Simulation summary

At the r2SCAN+rVV10 level, a single Ta adatom at an A step (with a square microfacet) of Cu(111) (remark: the adatom is metastable, as it's lower once it enters or rearranges the surface; functionals disagree on its spin) shows a distance to the nearest Cu atom (at the step's foot) of 2.47 Å, a Bader charge (at the step's foot) of 0.81 e and a magnitude of its Hirshfeld spin moment (at the step's foot) of 1.23 μB.